{"compound": "tetragonal MnCuZn6", "space_group": "P4/mmm", "method": "DFT-LDA", "net magnetization [μ_B/atom]": 0.36}
{"compound": "cubic YTiH6", "space_group": "Fm-3m", "method": "revTPSS", "net magnetization [μ_B/atom]": 0.12}
{"compound": "orthorhombic VFeAs2", "space_group": "Pmc21", "system": "AFM ↑↓↑↓", "method": "r²SCAN", "net magnetization [μ_B/atom]": 0.00}
{"compound": "ScIrCoGe", "space_group": "F-43m", "system": "on the lattice of ScIrCoSn", "method": "WC", "net magnetization [μ_B/atom]": 0.26}